Calculated properties

With RPBE//rev-vdW-DF2, we obtain for the reaction Ti(N(CH3)2)2Cl2* → Ti(N(CH3)2)Cl2* + N(CH3)2* on Si-terminated C54-TiSi2(111) precovered with 17.6 Ti per nm² (periodic surface cell of 1.36 square nanometres) (remark: the program warned about an electronic state; an adsorbed state may be short-lived; it may split as it lands) an activation barrier relative to the adsorbed reactant of 0.09 eV. Calculations on an O atom (in C4H10AlO3; bonded to 2 O) of the adsorbed product of the step O-AlEt2* + O3 → O-AlEt(CH2CH2-OOOH)* (earlier: AlEt3 monomer binds at O-H and loses Et as C2H6) on hydroxylated α-Al2O3(0001), with 15.3 bridging OH per nm² (coverage 0.73 per nm²) with r²SCAN ΔSCF on r²SCAN+rVV10 geometries (remark: not checked against measurements; the product may have lower forms) yield an initial-state part of the O 1s shift (relative to O bonded to 2 O in gaseous O3) of -5.56 eV. With PW6B95-D3(BJ)//ωB97X-D3(BJ), we obtain for the product complex of the gas-phase protolysis Cu(P(CH3)3)Cp + HI → Cu(P(CH3)3)I + CpH (singlet spin state) (remark: not checked against measurements) a relative enthalpy ΔH at 298 K (isolated reactants taken as zero) of -117.5 kJ mol⁻¹. Calculations on Hf0.5Zr0.5O2:Ti (Pca2₁, Ti on 12.5% of cation sites) ((111) film under +2% biaxial strain, one quasirandom Hf14Zr14Ti4O64 supercell, lowest of the unconstrained polarization-reversal paths found, 32 f.u. reversed) with DFT (LDA) (remark: not checked against measurements) yield a switching barrier E_b of 27.9 meV per formula unit. With PBEsol on r²SCAN geometries, we obtain for Na_W in W2C (space group P-31m, No. 162) (chemical-potential range limited by precipitation of the pure elements or by vacancies forming spontaneously, without other compounds as competing phases) (remark: not checked against measurements) a Na impurity formation energy in the W-rich limit, referenced to bulk Na of 2.05 eV and a Na impurity formation energy in the C-rich limit, referenced to bulk Na of 1.95 eV. With DFT-r2SCAN, we obtain for an O atom (bonded to 2 Ga and 2 Zn; 2.51 Å from the defect) at an O vacancy (charge 0; the missing O was bonded to 1 In, 2 Ga and 1 Zn; nearest metals In at 1.6 Å, Ga at 2.0 Å, Zn at 2.1 Å, Ga at 2.2 Å and Zn at 3.6 Å) in amorphous In-Ga-Zn oxide (In:Ga:Zn = 1:3:2) (remark: not checked against measurements; a learned potential made the glass; with the core hole its sign may differ) an O 1s binding energy shift without final-state effects, relative to the O average in the defect-free film of 0.43 eV and an O 1s binding energy shift in the initial-state approximation, relative to the same atom without the defect of 0.42 eV. Calculations on the reaction HF* → F* + H* on Ru/Si-terminated CsCl-type RuSi(110) precovered with 10.3 F per nm² (periodic surface cell of 0.97 square nanometres) with harmonic transition-state theory on r²SCAN+rVV10//rev-vdW-DF2 (remark: the same calculation in rev-vdW-DF2 missed its lab check on clean surfaces' barriers; the surface itself rearranges; the layer rearranges into a lower form than its reference; the layer has a lower arrangement that the search missed; the barrier may be too high, as the path starts above the reactants' lowest state; counts from the reactant's rearranged layer; the top may be too high, as its layer is in a higher form than the reactant's; the search may have missed a lower arrangement of the layer; may include a further rebuilding of the surface; the layer is metastable; a lower path, on which other bonds change too, may exist) yield a log10 of the forward rate coefficient in s⁻¹ at 200 °C of -9.7, a log10 of the forward rate coefficient in s⁻¹ at 300 °C of -5.7 and a log10 of the forward rate coefficient in s⁻¹ at 400 °C of -3.0. With DFT-r2SCAN, we obtain for an In atom (bonded to 5 O and 1 H; to 7 O without the defect; 2.44 Å from the defect) at an O vacancy holding one H (charge +1; as H on metal; the missing O was bonded to 1 In and 2 Ga; nearest metals Ga at 1.9 Å, Ga at 2.5 Å, In at 2.6 Å, In at 2.9 Å and Ga at 3.6 Å) in amorphous In-Ga oxide (In:Ga = 2:1) (remark: not checked against measurements; a learned potential made the glass; without the cell's charged background, about 0.2 eV higher per unit of positive charge; with the core hole its sign may differ) an In 1s binding energy shift without final-state effects, relative to the In average in the defect-free film of 0.08 eV and an In 1s binding energy shift in the initial-state approximation, relative to the same atom without the defect of 0.04 eV. Calculations on the conversion of surface-bound MoF6 and BH2 into surface-bound MoF5 and BH2F on Mo(111) with r²SCAN+rVV10//rev-vdW-DF2 (remark: the same calculation in rev-vdW-DF2 missed its lab check; the path may rise further; only an estimate, as no saddle converged; the top lies below the separated reactants or products) yield an activation barrier from reactants adsorbed at infinite separation of -0.05 eV. Calculations on the gas-phase TS for protolytic formation of TaF2I3 from TaFI4 and HF with release of HI (reaction path with 2S+1 = 1) with ωB97X-D3(BJ) yield a length of the Ta-I bond being cleaved of 2.94 angstrom, a Mayer bond order of the scissile tantalum–iodine bond of 0.55, a length of the H-F bond being cleaved of 1.27 angstrom, a Mayer bond order of the scissile hydrogen–fluorine bond of 0.30, a forming Ta–F bond length of 2.07 angstrom and a Mayer bond order (MBO) of the Ta–F bond being formed of 0.59. Calculations on the P_Si–Y_Hf complex in HfSiO4 (space group I41/amd, No. 141) (energetically preferred configuration in each charge state) with HSEsol (remark: the supercell may bias an open shell's anisotropy; not checked against measurements) yield a dE_f/dε_∥ ((001) biaxial strain, tension positive, charge state +1, E_F = E_VBM) of -192 meV/%, a strain derivative of the defect formation energy for uniaxial stress along [100] (tensile strain positive), charge state +1, E_F at the VBM, minimum over defect orientations of -96 meV/% and a maximum strain derivative of the defect formation energy over orientations, uniaxial tension along [100], charge state +1, Fermi level at the VBM of -85 meV/%. Calculations on the formation of [Ti(C2O4)2(OH)(H2O)]⁻ from aqueous [Ti(C2O4)2(H2O)3] with release of H2O and H⁺ (ligand, in any protonation state: oxalate) with r²SCAN-D4/SMD//B3LYP-D4 with no outer waters and a literature proton hydration energy (remark: the same calculation in ωB97M-V/SMD missed its lab check; the method's mean absolute error on like measurements is 4.0 log units) yield a pKa (25 °C) of -9.1. With DFT-r2SCAN, we obtain for a Zn atom (bonded to 4 O; to 5 O without the defect; 3.74 Å from the defect) at interstitial H (charge -1; as H on metal; nearest metals Zn at 1.6 Å, Zn at 1.7 Å, Ga at 2.5 Å, Zn at 2.5 Å and Ga at 3.0 Å) in a-In–Ga–Zn–O with cation ratio In:Ga:Zn = 2:1:3 (remark: such values missed their lab check; a learned potential made the glass; usually not the lowest form at this charge) a C_Q (e²qQ/h) of ⁶⁷Zn of 17.9 MHz and an asymmetry η_Q of the quadrupole coupling tensor of 0.14. Calculations on Sc at the Mo(001)/TiN(001) coincidence interface (solute coverage 1 atom per 0.79 nm², 8:9 coincidence cell, 45° rotation, TiN strained -0.7% and -0.7%) with DFT-r2SCAN (remark: not checked against measurements; an idealized interface, with no sites tried inside the TiN) yield a ΔE_seg for the most stable segregation site, bulk Mo substitutional reference (negative = attractive) of -1.35 eV. With DFT-r2SCAN, we obtain for Ru-substituting Si at the [001] symmetric tilt Σ5 (310) grain boundary in CsCl-type RuAl (solute on the most highly compressed Ru site, 0.84 nm² of boundary per solute atom) (remark: not checked against measurements) an impurity segregation energy with respect to a substitutional lattice site in bulk RuAl (negative if bound) of 0.86 eV. Calculations on an O atom (neighbours Ga at 1.84 Å (which has 4 O), Ga at 1.91 Å (4 O), Ga at 1.94 Å (3 O); 2.43 Å from the defect) at an O vacancy (charge 0; the missing O was bonded to 2 In and 1 Ga; nearest metals Ga at 1.4 Å, In at 2.1 Å, In at 2.5 Å, Ga at 2.9 Å and Ga at 3.3 Å) in amorphous In-Ga oxide (In:Ga = 1:2) with DFT-r2SCAN (remark: such values missed their lab check; a learned potential made the glass) yield a ¹⁷O QCC (C_Q) of 4.84 MHz and an asymmetry η_Q of the quadrupole coupling tensor of 0.30. Calculations on the complex of Al(C2H5)3 with Zn(C2H5)(CH3) formed when Al(C2H5)2(CH3) and Zn(C2H5)2 exchange ligands in the gas phase (singlet spin state) with ωB97X-D3(BJ) yield an entropy change from the isolated reactants at 298 K and 1 bar of -206.1 J/(mol K), a C···Zn separation in the additional bonding contact between the reactants of 2.20 angstrom, a MBO of the extra C–Zn bond between the two reactants of 0.46 and a Hirshfeld group charge Q of the atoms originating from the first reactant of -0.03 e. With ωB97M-V/SMD//B3LYP-D4, we obtain for the acid-hydrolytic rupture of the Si–N linkage of SiF3-N(SiH3)2 (a molecular model of silicon nitride) by H3O⁺ in aqueous media (associative pathway, 6 additional explicit waters, etchant concentration 1 mol/L) (remark: this method missed its lab check; probably too high, as the hydronium must stay beside the bond) an electronic energy of the pre-reaction complex with respect to the separated reactants of -27.6 kJ mol⁻¹, an electronic energy of TS1 (Si–O bond formation) relative to the isolated reactants of -23.9 kJ mol⁻¹, a relative electronic energy of the first intermediate (adduct, separated reactants = 0) of -48.9 kJ mol⁻¹, a ΔE(TS2, H transfer) relative to separated reactants of -44.3 kJ mol⁻¹, a ΔE_elec of INT2 (adduct) vs. separated reactants of -53.7 kJ mol⁻¹ and a relative electronic energy of TS3 (H transfer, separated reactants set to zero) of -30.0 kJ mol⁻¹. With HSE06 ΔSCF on r²SCAN+rVV10 geometries, we obtain for a C atom (bonded to H, O and 2 C) of intact adsorbed iPrOH on pristine bixbyite-type In2O3(111) (surface coverage 0.56 nm⁻²) (remark: not checked against measurements) a C 1s ΔBE relative to C bonded to H, O and 2 C in gaseous isopropyl alcohol of -0.16 eV. With DFT-r2SCAN, we obtain for a Ga atom (neighbours O at 1.81, 1.83 and 1.96 Å; H at 1.68 Å; nearest metal Ga at 2.85 Å; 1.68 Å from the defect) at an O vacancy holding two H (charge +2; as one H on metal and a hydroxyl; the missing O was bonded to 2 Ga and 1 Zn; nearest metals Ga at 1.8 Å, Ga at 1.9 Å, Zn at 3.2 Å, Ga at 3.4 Å and Ga at 3.5 Å) in amorphous ternary oxide containing gallium and zinc in a mole ratio of 2 to 1 (remark: not checked against measurements; a learned potential made the glass; without the cell's charged background, about 0.2 eV higher per unit of positive charge; with the core hole its sign may differ) a Ga 1s binding energy shift without final-state effects, relative to the Ga average in the defect-free film of 0.69 eV and a Ga 1s binding energy shift in the initial-state approximation, relative to the same atom without the defect of 1.05 eV. With HSE06 on r²SCAN+rVV10 geometries, we obtain for a freestanding rutile-type TiO2 (P42/mnm) nanosheet with (110) faces and a thickness of 4 cation layers (1 × (one O → 2 Cl) per face, 2×1 cell, 38 Å²) (remark: not checked against measurements; the k-mesh can miss a band edge) a mean electron affinity χ of the two faces, referenced to the bulk conduction band minimum of 5.49 eV. Calculations on the reaction S(g) → S(surface) on initially clean Nb(110) after adsorption of 13.0 S atoms per nm² (in-plane supercell area: 0.92 nm2) with RPBE//r²SCAN+rVV10 (remark: r2SCAN+rVV10 missed its lab check; a rebuilt layer, which a real surface needn't reach) yield a coverage-averaged reaction energy, 0 → this coverage of -5.10 eV. Calculations on Pd_Al in InAl3P4 (space group P-43m, No. 215) (chemically ordered alloy) with DD-RSH-CAM yield a shortest Pd–P separation, defect charge +1 of 2.35 angstrom, an off-centre displacement of the Pd atom at charge +1 of 0.08 angstrom, a shortest Pd–P separation, defect charge 0 of 2.35 angstrom, an off-centre displacement of the Pd atom at charge 0 of 0.16 angstrom, a shortest Pd–P separation, defect charge -1 of 2.40 angstrom and an off-centre displacement of the Pd atom at charge -1 of 0.04 angstrom. Calculations on the reaction SiH3CH3* → SiH2CH3* + H* on Co/Si-terminated CoSi(100) precovered with 2.6 acac per nm² (1.56 nm² cell, acac: acetylacetonate) with RPBE//rev-vdW-DF2 (remark: the top lies below the separated reactants or products) yield a reverse E_a relative to isolated adsorbed products of -0.46 eV. With r²SCAN+rVV10, we obtain for aniline adsorbed on Si(111), with one F on each top Si atom (molecularly adsorbed at 0.87 per nm²) (remark: the gap nearly closes, so it's sensitive to the cell and method; an idealized termination) a surface distortion energy of 0.09 eV, a molecular deformation energy on adsorption of 0.00 eV, an interaction term of the adsorption energy, with adsorbate and surface in their deformed geometries of -0.48 eV and a non-local van der Waals contribution to the adsorption energy of -0.28 eV. Calculations on an O atom (bonded to 1 Ga and 2 Zn; 2.37 Å from the defect) at an O vacancy (charge +2; the missing O was bonded to 2 Ga and 2 Zn; nearest metals Ga at 1.8 Å, Ga at 2.0 Å, Zn at 2.1 Å, Zn at 2.6 Å and Zn at 3.4 Å) in amorphous ternary oxide containing gallium and zinc in a mole ratio of 1 to 1 with LAK on r²SCAN geometries (remark: such values missed their lab check; a learned potential made the glass) yield a ¹⁷O QCC (C_Q) of 4.72 MHz. With CCSD(T)//ωB97X-D3(BJ), we obtain for the gas-phase reaction MoOCl4 + Si(OH)3(Si(OH)3) → MoO(Si(OH)3)Cl3 + SiCl(OH)3 (second reactant: a molecular model of an oxygen vacancy, which is an Si-Si bond; surface modeled: silica) (remark: not checked against measurements; a species has a lower, rearranged form) a heat of reaction ΔH at 298 K of -99.1 kJ mol⁻¹. Calculations on the Li_Zn–W_In complex in InGaZnO4 (space group P2/m, No. 10) (Ga and Zn ordered in rows, charge +1, spin 1/2, on the In site with 6 O at a mean 2.19 Å, about C1 symmetry, nucleus: Ga with 5 O at 1.84 to 2.11 Å, 3.6 Å from the atom with the most spin) with DD-PBE0 on HSE06 geometries (remark: sensitive to the k-mesh; the isotropic part lacks core polarization) yield an isotropic hyperfine parameter a(⁶⁹Ga) of 26.8 MHz and a b(⁶⁹Ga) (axial hf term, A∥ = a + 2b) of 1.47 MHz. Calculations on aqueous-phase rupture of the Si–O linkage by the HF/H3O⁺ pair in gallium silicate modeled as the cluster SiF3-OGa(OH)2(H2O) (extra explicit H2O: 3, etchant: 1 mol/L, preassociated, mechanism: associative) with ωB97M-V/SMD//B3LYP-D4 (remark: this method missed its lab check; includes the metal's uptake of water; the metal may hold too few waters; forms with a further bridge, which can be much lower, were left out) yield a G(reactant complex) − G(separated reactants) at 25 °C of -53.3 kJ mol⁻¹, a G(TS1) − G(separated reactants) for Si–F formation at 25 °C of -36.4 kJ mol⁻¹, a G(first intermediate, adduct) − G(separated reactants) at 25 °C of -58.1 kJ mol⁻¹, a free energy at 25 °C of the second activated complex (2 hydrogen transfers) relative to the sum of the individual reactant free energies of -30.7 kJ mol⁻¹, a relative free energy at 25 °C of the adduct formed as the second intermediate, with the sum of the isolated reactants set to zero of -47.8 kJ mol⁻¹ and a G(TS3) − ΣG(isolated reactants) for Si–O bond making with H transfer at 25 °C of -33.2 kJ mol⁻¹. With transition-state theory with Eckart tunneling on PW6B95-D3(BJ)//ωB97X-D3(BJ), we obtain for the reaction of MoO2F2 with SiH2Cl2 to form MoO2(SiHCl2)F and HF in the gas phase (remark: not checked against measurements) a decadic logarithm of the reaction rate constant in cm³ per molecule per second at 300 °C in the high-pressure limit of -30.1. With HSE06+D3(BJ), we obtain for O at an interstitial site near the interface between the MoS2 monolayer and its amorphous Al2O3 overlayer (distance to interface 1 = 5.5 Å, in a-Al2O3, local coordination 2 Al + 1 O at q = +1, 3 Al at q = -2) (remark: one site in one model; shallow levels aren't counted; its depth differs with its charge) a thermodynamically stable charge state for a Fermi energy at the VBM of single-layer MoS2 of 1 e and a charge state with the lowest formation energy for E_F at the CBM of ML MoS2 of -2 e. Calculations on SiH3SiH2/Si-terminated TaSi2(10-12) with an Cl precoverage of 9.2 nm⁻² (periodic surface cell of 1.53 square nanometres) with rev-vdW-DF2 (remark: this method missed its lab check on clean surfaces; the surface itself rearranges; the layer rearranges into a higher form than its reference, and a lower one may exist; the layer has a lower arrangement that the search missed; may include a further rebuilding of the surface; the layer is metastable) yield an E_form using SiH4 gas and H2 gas as references of 0.61 eV.